compound; symmetry; case; theory; result; observed
Hg3SeS3; P1; -; HSE06 hybrid DFT; calculated direct gap Eg^dir 1.84 eV; -
NiMnC3N3; C2/m; -; r2SCAN meta-GGA; calculated direct gap Eg^dir 0.41 eV; -
AlLu3O6; Cmc2_1; -; r2SCAN meta-GGA; calculated direct gap Eg^dir 4.75 eV; -
EuLi2SiO4; P3_121; -; r2SCAN meta-GGA; calculated direct gap Eg^dir 0.28 eV; -
sodium trichlorostannate; R3c; -; HSE06 hybrid DFT; calculated direct gap Eg^dir 4.35 eV; -
CdB2F8; I4/m; -; r2SCAN0; "calculated direct gap Eg^dir 9.73 eV; ρ 3.25 g/cm³; energy relative to the most stable decomposition products -55 meV atom⁻¹"; -
TlLiCl2; I4/mcm; -; HSE06 hybrid DFT; calculated direct gap Eg^dir 2.51 eV; -
TiRb3S3Br; P6_3; -; HSE06 hybrid DFT; calculated direct gap Eg^dir 1.76 eV; -
RbTl3CO3Cl2; Pm; -; HSE06 hybrid DFT; calculated direct gap Eg^dir 3.69 eV; -
Fe5Cu2S8; P1; -; r2SCAN meta-GGA; calculated direct gap Eg^dir 0.45 eV; -
P3N3Cl8; P1; -; r2SCAN+D4; calculated direct gap Eg^dir 3.46 eV; -
Co2Sr2O5; Cmmm; -; HSE06 hybrid DFT; "calculated direct gap Eg^dir 2.84 eV; ρ 5.47 g/cm³"; -
Co2NiNaO6; C2/m; -; r2SCAN+U; calculated direct gap Eg^dir 1.17 eV; -
Th3Cu4Ba2S10; Fmm2; -; HSE06 hybrid DFT; calculated direct gap Eg^dir 1.63 eV; -
LaNa3Br6; R3; -; HSE06 hybrid DFT; calculated direct gap Eg^dir 5.75 eV; -
potassium borofluoride; Ama2; -; GGA-PBE; calculated direct gap Eg^dir 7.70 eV; -
RbCsF2; P4/mmm; -; HSE06 hybrid DFT; calculated direct gap Eg^dir 8.32 eV; -
Cu2SnS3; Cc; -; HSE06 hybrid DFT; calculated direct gap Eg^dir 0.59 eV; -
dolerophanite (copper(II) oxysulfate); -; -; r2SCAN+rVV10; calculated direct gap Eg^dir 0.81 eV; -
ZrOs2Si; Fm-3m; NSP calculation; r2SCAN meta-GGA; calculated direct gap Eg^dir 1.22 eV; -
ZrHfSr2O6; Fm-3m; -; GGA-PBE; calculated direct gap Eg^dir 3.53 eV; -
Ga3CsAs2Se2; I-4m2; -; HSE06 hybrid DFT; calculated direct gap Eg^dir 1.61 eV; -
Ba3As6P8; C2/m; -; HSE06 hybrid DFT; calculated direct gap Eg^dir 1.90 eV; -
CaRbAs; P4/nmm; -; HSE06 hybrid DFT; calculated direct gap Eg^dir 2.32 eV; -
IrKCs2O6; Fm-3m; -; r2SCAN meta-GGA; calculated direct gap Eg^dir 0.76 eV; -
PdCu2I4; I4/m; -; HSE06+D3; "calculated direct gap Eg^dir 1.57 eV; ρ 6.24 g/cm³; energy relative to the most stable decomposition products 61 meV atom⁻¹"; -
lithium manganese dioxide; Pnma; -; r2SCAN+U+rVV10; calculated direct gap Eg^dir 2.00 eV; -
antiperovskite Ca3PbO; Pm-3m; no spin; r2SCAN meta-GGA; calculated direct gap Eg^dir 0.19 eV; -
W2NaCs3O8; P-3m1; -; HSE06 hybrid DFT; "calculated direct gap Eg^dir 6.56 eV; ρ 5.11 g/cm³; energy relative to the most stable decomposition products 7 meV atom⁻¹"; -
VMoS2Br2; Imm2; -; HSE06 hybrid DFT; calculated direct gap Eg^dir 1.32 eV; -
lithium perchlorate; Pnma; -; HSE06 hybrid DFT; "calculated direct gap Eg^dir 8.43 eV; ρ 2.40 g/cm³; energy relative to the most stable decomposition products 105 meV atom⁻¹"; density 2420 kg/m³
HgLuNaF6; P3; -; PBE0; "calculated direct gap Eg^dir 6.26 eV; bandgap calculated with spin–orbit coupling (SOC) 5.87 eV; ρ 7.70 g/cm³; energy relative to the most stable decomposition products 6 meV atom⁻¹"; -